crystal; case; method; remark; mean energy change of the reaction on going from zero to this coverage [eV]
initially bare α-Al2O3(1-102), after replacing 1.6 O per nm² by 2 Br each; reaction O(surface) + Br2(g) → 2 Br(surface) + 1/2 O2(g), 1.22 nm² cell; HSE06//r2SCAN+rVV10; "not checked against measurements; a rebuilt layer, which a real surface needn't reach"; 0.44